Computed values

C5H6Cl2HgI2N2 [P-1] was studied in r²SCAN+rVV10, where its zz component of the Hg electric-field-gradient tensor in its principal axis system equals -53.9 ×10²¹ V/m², its asymmetry parameter of the electric field gradient at Hg equals 0.93, its magnitude of e²qQ/h at the Hg site equals 504 MHz and its Hg NQR frequency ν_NQR (highest line) equals 286 MHz. TaFeB3 [Cmcm] was studied in r²SCAN + SOC, where its magnetocrystalline anisotropy K equals 0.16 MJ/m³ and its magnetic anisotropy energy (MAE) equals 0.045 meV per magnetic atom.